Computed values

- In2Ga3AlSb6 in Cm: MACE-MPA-0+D3(BJ) (machine-learned potential) shear modulus (Hill average) 23.32 GPa, Young's modulus (Hill average) 60.86 GPa, highest zone-centre vibration of the computed cell 300.1 cm⁻¹, Poisson's ratio (Hill average) 0.305, Vickers hardness (empirical estimate) 3.522 GPa, longitudinal speed of sound in a polycrystal 3.913 km/s
- Mg12Co5Ni in C222: EAM (force field) (remark: doubtful: it relaxed to a cell whose proportions differ from the given one's by over 8%) shear modulus (Hill average) 18.21 GPa, Young's modulus (Hill average) 49.96 GPa, highest zone-centre vibration of the computed cell 323.3 cm⁻¹, energy of mixing from Mg2Ni and Mg2Co in the P6222 structure 0.224 meV/atom
- In2Ga3AlAsP5 in P1: PET-MAD-S 1.6+D3(BJ) (machine-learned potential) shear modulus (Hill average) 40.83 GPa, Young's modulus (Hill average) 103.4 GPa, highest zone-centre vibration of the computed cell 418.9 cm⁻¹, energy of mixing from In2Ga3AlAs6 and In2Ga3AlP6 in the C2 structure 3.572 meV/atom, Poisson's ratio (Hill average) 0.266, Vickers hardness (empirical estimate) 6.166 GPa
- Ga6PAs5 in P3m1: MACE-MPA-0+D3(BJ) (machine-learned potential) shear modulus (Hill average) 36.27 GPa, Young's modulus (Hill average) 94.29 GPa, elastic constant C11 126.9 GPa, elastic constant C12 58.58 GPa, elastic constant C13 42.44 GPa, elastic constant C33 168.3 GPa